Compound; Theory; Remark; Result
Pnma CuSbS2(001) on P63mc ZnO(10-10); r2SCAN+rVV10 with HSE06 band edges; -; "valence offset (film less substrate) 1.66 eV; conduction offset (film less substrate) 0.779 eV"
monolayer MgBr2 stacked on monolayer SnSe2; r2SCAN+rVV10 with HSE06 band edges; -; electron barrier from the lower sheet into the upper 2.91 eV
BiI3(01-12)/BaSrTi2O6(110) [perovskite (100)]; r2SCAN+rVV10; -; "work of separation 0.624 J/m²; shortest distance across 2.37 Å; interface dipole 1.06 eV"
GaP(110)/RuSb2(110); r2SCAN+rVV10 with HSE06 band edges; -; "valence offset (film less substrate) -0.197 eV; conduction offset (film less substrate) 1.49 eV"
1L-α-In2Se3 (octahedral In down) on a Mg(10-10) electrode; r2SCAN+rVV10 with HSE06 band edges; "the sheet didn't stay whole; this method failed a lab check: a barrier's change between two contacts, against spectra"; "electron barrier 0.0219 eV; hole barrier 1.52 eV"
Nb2Se(100)/VFeSb(110); r2SCAN+rVV10; this method failed a lab check: work of separation; work of separation 2.24 J/m²
BiO2(001)/monoclinic BiVO4(11-1); r2SCAN+rVV10; -; "work of separation 0.757 J/m²; shortest distance across 2.19 Å; interface dipole -0.122 eV"
6H SiC(10-10) with a NdSe(100) overlayer; r2SCAN+rVV10 with HSE06 band edges; "this method failed a lab check: a barrier's change between two metals on one substrate; 4f levels left out"; "electron barrier 1.79 eV; hole barrier 1.12 eV"
P4/mmm MnGa(101) on Cmcm CrB(010); r2SCAN+rVV10; -; "shortest distance across 2.44 Å; contact potential 0.437 eV"
SrTe(100)/RbBr(100), lattice match 2; r2SCAN+rVV10; -; "work of separation 0.212 J/m²; shortest distance across 3.36 Å; interface dipole 0.461 eV"
monolayer Ca(OH)2 stacked on monolayer SbI3; r2SCAN+rVV10; -; "binding energy 9.88 meV/Å²; spacing 2.53 Å; interface dipole -0.108 eV"
monolayer CdBr2 stacked on monolayer HfSSe; r2SCAN+rVV10; -; "binding energy 11.2 meV/Å²; spacing 3.50 Å; interface dipole -0.0700 eV"
Ni3S2(10-11)/Ru(0001), lattice match 3; r2SCAN+rVV10; -; "work of separation 2.82 J/m²; shortest distance across 2.28 Å; contact potential -0.334 eV"
Pm-3m Na3OCl(100) on Aea2 Si2CN4(100); r2SCAN+rVV10; -; "work of separation 2.25 J/m²; shortest distance across 1.61 Å; interface dipole -1.98 eV"
interface of Ge with GaAs0.625P0.375 on a (110) Ge substrate; HSE06+SOC; -; "hole barrier from the first layer into the second 0.702 eV; calculated first layer's gap 0.716 eV; calculated second layer's gap 1.55 eV"
WN(10-10)/Ag2SiS3(001); r2SCAN+rVV10; -; "shortest distance across 2.46 Å; interface dipole -0.255 eV"
CuZn(110) on Sr-ended SrHfO3(101) (orthorhombic perovskite structure); r2SCAN+rVV10; this method failed a lab check: a work of adhesion's change between two substrates; "work of separation 1.22 J/m²; work of adhesion (at most twice the metal's surface energy) 1.22 J/m²; contact angle 104 degrees"
TiC(100)/GaSb(100); r2SCAN+rVV10; -; "shortest distance across 1.98 Å; interface dipole 0.107 eV"
Cr3Si-type Nb3Sb; r2SCAN, for its lowest face; -; "surface energy 2.06 J/m²; work function 3.80 eV"
TiTe2(0001)/cubic La2O3(110); r2SCAN+rVV10; -; "shortest distance across 3.21 Å; interface dipole 0.821 eV"
Pmn21 Ag3PS4(110) on R-3m RbYS2(10-11); r2SCAN+rVV10; -; "work of separation 0.449 J/m²; shortest distance across 2.41 Å; interface dipole 1.90 eV"
rhombohedral InSe(0001)/Rb2PtC2(11-20); r2SCAN+rVV10 with HSE06 band edges; -; "valence offset (film less substrate) -1.29 eV; conduction offset (film less substrate) -1.65 eV"
BP(100)/Ba2ZnBi2(010); r2SCAN+rVV10; -; "work of separation 1.06 J/m²; shortest distance across 2.79 Å; interface dipole 2.59 eV"
Mo3Ga(110)/trigonal GeO2(10-11); r2SCAN+rVV10; this method failed a lab check: work of separation; work of separation 2.94 J/m²
AlN(0001)A/CaMg2N2(0001); r2SCAN+rVV10; -; "work of separation 2.31 J/m²; shortest distance across 1.95 Å; interface dipole 0.267 eV"
CaGeN2(101)/Fe2O3(10-11); r2SCAN+rVV10 with HSE06 band edges; -; "valence offset (film less substrate) 0.627 eV; conduction offset (film less substrate) 1.19 eV"
InGaZnO4(11-20)/RuAs2(010); r2SCAN+rVV10 with HSE06 band edges; -; "valence offset (film less substrate) -1.83 eV; conduction offset (film less substrate) 0.162 eV"
P-3m1 SrMg2Bi2(10-11) on I-42d SiO2(101); r2SCAN+rVV10 with HSE06 band edges; -; "valence offset (film less substrate) 5.99 eV; conduction offset (film less substrate) -1.27 eV"
SrSiO3(100)/Gd2Sn2O7(110), lattice match 2; r2SCAN+rVV10 with HSE06 band edges; 4f levels left out; "valence offset (film less substrate) 0.0744 eV; conduction offset (film less substrate) 1.98 eV"
La3TaO7(001)/CuInS2(110); r2SCAN+rVV10 with HSE06 band edges; -; "valence offset (film less substrate) -2.61 eV; conduction offset (film less substrate) 1.13 eV"
Tb(0001)/Hf5Si3(10-11); r2SCAN+rVV10; -; "work of separation 2.97 J/m²; shortest distance across 2.83 Å; contact potential -0.597 eV"
MoGe2(100)/BPO4(100); r2SCAN+rVV10; this method failed a lab check: work of separation; work of separation 0.175 J/m²